Mg4NiCu2 (R-3m), neutral Cu interstitial, 28-atom cell, from the pure elements
functional: OFR2
remark: doubtful: it includes the strain energy of another functional's geometry
formation enthalpy: -0.2 eV

YZrSe3 (P-1, No. 2), neutral Y-site vacancy (VY), 30 atoms per supercell, pure elements as reference
functional: HSE06
remark: doubtful: it includes the strain energy of another functional's geometry
formation enthalpy: 3.1 eV

Mo3S3Br (R-3, No. 148), neutral Mo-on-Br antisite (MoBr), 28 atoms per supercell, pure elements as reference
functional: HSE06
remark: doubtful: it includes the strain energy of another functional's geometry
formation enthalpy: 4.9 eV

TiPdTe4 (P-3m1, No. 164), neutral Te-on-Pd antisite (TePd), 24 atoms per supercell, pure elements as reference
functional: r2SCAN+rVV10
formation enthalpy: 1.9 eV

Mg2Cd3HgS6 (Cm, No. 8), neutral Hg-on-Mg antisite (HgMg) (site 2 of 2), 36 atoms per supercell, pure elements as reference
functional: LDA
remark: doubtful: it includes the strain energy of another functional's geometry
formation enthalpy: 2.3 eV

SrCa3Rh (P-1, No. 2), neutral Ca-site vacancy (VCa) (10-fold site), 30 atoms per supercell, pure elements as reference
functional: PBEsol
formation enthalpy: 1.6 eV

Pt5Al (P4/mmm, No. 123), neutral Pt-site vacancy (VPt) (site 2 of 3), aluminum-rich, 54 atoms/cell
functional: PET-OMAD-S (machine-learned potential)
formation enthalpy: 1.1 eV

LaPO4 (P6222), neutral O interstitial, 36-atom cell, from the pure elements
functional: r²SCAN
formation enthalpy: 1.8 eV